Calculated properties

formula  space group  system  functional  remark  result
Mo2C  No. 60  Ru_{i} migration, a < c < b  optB86b-vdW on r2SCAN geometries  not checked against measurements; a lower, disordered structure isn't counted  migration energy along [001] 0.67 eV; Em (3D) 1.50 eV; dissolution energy of Ru at the rate-limiting saddle point (reference: bulk ruthenium) 5.90 eV
β-Si3N4(0001) with 6.0 OH/nm² and 6.0 NH/nm²  -  butanal adsorbed, at a gas pressure of 10 Pa, in a 1.50 nm² simulation cell  transition-state theory on r2SCAN+rVV10  not checked against measurements; the slab has a lower form  log10 θ_mol,eq (fractional, non-reactive) at 250 °C -5.9